DFT results

With r2SCAN (our DFT code, on a learned potential's structure), we obtain for a Σ17(410) grain boundary in Cu with S at interstitial site 1 a specific resistance AR of 0.7021 fΩ m².

With LDA (SIESTA, on a learned potential's structure, single-ζ), we obtain for the Σ13(320) boundary of Mo with S segregated to both interstitial position 1 and the compact substitutional site a specific resistance AR of 1.016 fΩ m².

With r2SCAN (our DFT code, on a learned potential's structure), we obtain for a Σ9(221) GB in Mo (model 2) a specific resistance AR of 0.9432 fΩ m².

Calculations on a (10-14) grain boundary in Ru with interstitial S at site 1 with r2SCAN (CP2K, on a learned potential's structure) yield a specific resistance AR of 0.5745 fΩ m².

With r2SCAN (our DFT code, on a learned potential's structure, lead ang: 30, transmission mesh ang: 130), we obtain for form II of the (21-30) grain boundary in Ru a specific resistance AR of 1.022 fΩ m².

With r2SCAN (our DFT code, on a learned potential's structure), we obtain for a (10-11) grain boundary in Ru with interstitial O at site 3 a specific resistance AR of 0.5993 fΩ m².

Calculations on a Σ7 twist (111) grain boundary in Cu with LDA (SIESTA, unrelaxed, minimal basis) yield a specific resistance AR of 0.03326 fΩ m².